First-principles data

Crystal, Space group, Functional, Remark, Formation energy referenced to the P4/nmm phases of HfAsBi and HfSbBi [meV atom⁻¹]
Hf4SbAs3Bi4, I4mm, revTPSS, doubtful: it includes the strain energy of another functional's geometry, 22.50